Calculated properties

At the GGA-PBE level, CuZn$_{2}$Te$_{3}$ [Cmc2$_{1}$] shows a total density of states (TDOS) at E$_{F}$ of 0.51 per eV per atom.
According to r²SCAN, HfGaSb [I4/mmm] has a total density of states (TDOS) at E$_{F}$ of 0.643 per eV per atom.
According to GGA-PBE, BaTh₂RhIr₂ [#63] has a total density of states (TDOS) at E$_{F}$ of 0.48 per eV per atom.
At the r²SCAN level, Mg$_{2}$In [P$\bar{6}$2m] shows a total density of states (TDOS) at E$_{F}$ of 0.322 per eV per atom.